orthorhombic YCoAl4 (Cmcm) by r2SCAN => V/N 17.0 A^3/atom